Task: estimate the GGA-PBE result for Mn₄AuZn₃ [P4/mmm] (+1% uniaxial strain parallel to [100]).
Answer: magnetization M 1.74 Bohr magnetons per atom

Q: What does r²SCAN give for K2Ti4Mn2O13 [C2/m]?
A: The magnetization M is 0.29 Bohr magnetons per atom.

Q: What does GGA-PBE give for Ta₂Mo₂Co₁₁Ni [Amm2] (-0.75% equibiaxial strain in (001))?
A: The magnetization M is 0.14 Bohr magnetons per atom.

Task: estimate the GGA-PBE result for Y₃FeGa₁₀ [Pmmm].
Answer: magnetization M 0.00 Bohr magnetons per atom

Q: What does GGA-PBE give for Ni₆MnSe₈ [Fm-3m]?
A: The magnetization M is 0.18 Bohr magnetons per atom.

Q: What does GGA-PBEsol give for Ni₂Pd [P-6m2]?
A: The magnetization M is 0.54 Bohr magnetons per atom.

Task: estimate the WC result for AlInMnNi [P4/mmm] (+1% equibiaxial strain in (001)).
Answer: magnetization M 0.66 Bohr magnetons per atom

Task: estimate the r²SCAN result for K₂FeP₂O₇ [P-42₁m].
Answer: magnetization M 0.00 Bohr magnetons per atom

Task: estimate the revPBE result for Ba₃Sr₃Mn₂N₆ [P-6] (+4.5% equibiaxial strain in (0001)).
Answer: magnetization M 0.15 Bohr magnetons per atom

Q: What does r²SCAN give for Cs₂TlVO₄ [P2₁/m]?
A: The magnetization M is 0.00 Bohr magnetons per atom.

Q: What does GGA-PBEsol give for L12 NiPt₃?
A: The magnetization M is 0.00 Bohr magnetons per atom.

Q: What does GGA-PBE give for Cr₃Mo₃CN₅ [P3m1]?
A: The magnetization M is 0.59 Bohr magnetons per atom.

Q: What does r²SCAN give for CoSn [Pm-3m]?
A: The magnetization M is 0.50 Bohr magnetons per atom.

Task: estimate the r²SCAN result for C14 Laves phase NbFe₂ (+2% equibiaxial strain in (0001)).
Answer: magnetization M 1.44 Bohr magnetons per atom

Task: estimate the PBE+U result for Gd2CoGa8 [P4/mmm].
Answer: magnetization M 0.00 Bohr magnetons per atom

Q: What does rev-vdW-DF2 give for CuSn₂GeO₄ [Cm]?
A: The magnetization M is 0.05 Bohr magnetons per atom.